Formula	Space group	System	Theory	Outward displacement from the bulk site (normal to the vicinal surface) [Å]	Mean change in its bond lengths from the bulk [%]	Centre of its occupied d states (relative to the Fermi level) [eV]
Cu	Fm$\bar{3}$m, cubic	kink in a ledge lying along [011] on the (100) surface plane, unreconstructed, from vicinal (29 $\bar{5}$ 3), kink spacing 10.1 Å, terrace width 9.1 Å, averaged over Cu atoms with coordination number 8 (cutoff 3.03 Å)	GGA-PBEsol	-0.06	-1.1	-2.45